{"compound": "Ag2Ga3", "space_group": "P-3m1, #164", "method": "PBEsol+SOC", "DOS near E_F (about ±0.2 eV) [states/eV per atom]": 0.404}